Calculated properties

Cu2La2Mg (P4/mbm) was studied in r2SCAN meta-GGA, where its plasma energy (a) equals 3.4 eV and its plasma energy (c) equals 3.4 eV.

Within r2SCAN meta-GGA, Sc8Te (P-62m) is found to have a plasma energy of 2.4 eV, a root mean square Fermi speed of 0.23 ×10⁶ m/s, a states of both spins at Fermi level of 1.03 per eV per atom, an electron phonon coupling lambda of 0.38, a transport electron phonon coupling of 0.53 and a phonon energy below which half of the transport coupling lies of 15 meV.

Mo3Ta (Immm) was studied in r2SCAN meta-GGA, where its plasma energy equals 7.2 eV, its root mean square Fermi speed equals 0.86 ×10⁶ m/s, its states of both spins at Fermi level equals 0.42 per eV per atom, its electron phonon coupling lambda equals 0.24, its transport electron phonon coupling equals 0.23 and its phonon energy below which half of the transport coupling lies equals 25 meV.

Within r2SCAN meta-GGA, Si2Zr3 (P4/mbm) is found to have a plasma energy of 3.5 eV, a root mean square Fermi speed of 0.34 ×10⁶ m/s, a states of both spins at Fermi level of 0.78 per eV per atom, an electron phonon coupling lambda of 0.41, a transport electron phonon coupling of 0.41 and a phonon energy below which half of the transport coupling lies of 21 meV.

Ba2NaO (Cmme) was studied in r2SCAN meta-GGA, where its plasma energy equals 2.4 eV, its root mean square Fermi speed equals 0.46 ×10⁶ m/s, its coupling weighted logarithmic mean phonon energy equals 8.4 meV, its coupling weighted root mean square phonon energy equals 15 meV, its lambda times mean square phonon energy equals 32 meV² and its phonon energy below which half of lambda lies equals 9.9 meV.

Within DFT (PBEsol), Mn2Te4Zn (Fd-3m) is found to have a plasma energy (carriers by spin, majority) of 2.6 eV, a states at Fermi level (carriers by spin, majority) of 0.30 per eV per atom, an electron phonon coupling lambda (carriers by spin, majority) of 0.61, a transport electron phonon coupling (carriers by spin, majority) of 0.61, a plasma energy (carriers by spin, minority) of 1.2 eV and a states at Fermi level (carriers by spin, minority) of 0.19 per eV per atom.

Within r2SCAN meta-GGA, LiRuSn4 (I4/mcm) is found to have a plasma energy of 3.7 eV, a root mean square Fermi speed of 0.55 ×10⁶ m/s, a states of both spins at Fermi level of 0.36 per eV per atom, an electron phonon coupling lambda of 0.46, a transport electron phonon coupling of 0.45 and a phonon energy below which half of the transport coupling lies of 13 meV.

Sc5Ru4Pd (P4/mmm) was studied in r2SCAN meta-GGA, where its plasma energy equals 5.5 eV, its root mean square Fermi speed equals 0.60 ×10⁶ m/s, its coupling weighted logarithmic mean phonon energy equals 18 meV, its coupling weighted root mean square phonon energy equals 21 meV, its lambda times mean square phonon energy equals 100 meV² and its phonon energy below which half of lambda lies equals 18 meV.

Within r2SCAN meta-GGA, Pd5SnP (P4/mmm) is found to have a plasma energy of 4.6 eV, a root mean square Fermi speed of 0.54 ×10⁶ m/s, a coupling weighted logarithmic mean phonon energy of 12 meV, a coupling weighted root mean square phonon energy of 18 meV, a lambda times mean square phonon energy of 120 meV² and a phonon energy below which half of lambda lies of 12 meV.

PtSc2 (Pnma) was studied in r2SCAN meta-GGA, where its plasma energy equals 2.2 eV, its root mean square Fermi speed equals 0.19 ×10⁶ m/s, its states of both spins at Fermi level equals 1.01 per eV per atom, its electron phonon coupling lambda equals 0.47, its transport electron phonon coupling equals 0.48 and its phonon energy below which half of the transport coupling lies equals 12 meV.

BFe6Ge2 (P-62m) was studied in DFT (PBEsol), where its plasma energy (carriers by spin, majority) equals 3.0 eV, its states at Fermi level (carriers by spin, majority) equals 0.15 per eV per atom, its electron phonon coupling lambda (carriers by spin, majority) equals 0.19, its transport electron phonon coupling (carriers by spin, majority) equals 0.20, its plasma energy (carriers by spin, minority) equals 1.0 eV and its electron phonon coupling lambda (carriers by spin, minority) equals 0.52.

CaGa2Al2 (I4/mmm) was studied in r2SCAN meta-GGA, where its plasma energy (a) equals 5.2 eV and its plasma energy (c) equals 3.2 eV.

ErInNi (P-62m) was studied in r2SCAN meta-GGA, where its plasma energy equals 3.8 eV, its root mean square Fermi speed equals 0.37 ×10⁶ m/s, its states of both spins at Fermi level equals 0.82 per eV per atom, its electron phonon coupling lambda equals 0.55, its transport electron phonon coupling equals 0.54 and its phonon energy below which half of the transport coupling lies equals 11 meV.

Within r2SCAN meta-GGA, Y2NiCu (Amm2) is found to have a plasma energy (a) of 4.5 eV, a plasma energy (b) of 4.2 eV and a plasma energy (c) of 3.1 eV.

CTi3Zn (Pm-3m) was studied in r2SCAN meta-GGA, where its plasma energy equals 3.5 eV, its root mean square Fermi speed equals 0.34 ×10⁶ m/s, its states of both spins at Fermi level equals 0.58 per eV per atom, its electron phonon coupling lambda equals 0.31, its transport electron phonon coupling equals 0.36 and its phonon energy below which half of the transport coupling lies equals 26 meV.

Within r2SCAN meta-GGA, Ba4RhAuZn2 (P-6m2) is found to have a plasma energy of 2.1 eV, a root mean square Fermi speed of 0.37 ×10⁶ m/s, a coupling weighted logarithmic mean phonon energy of 5.9 meV, a coupling weighted root mean square phonon energy of 8.8 meV, a lambda times mean square phonon energy of 21 meV² and a phonon energy below which half of lambda lies of 7.0 meV.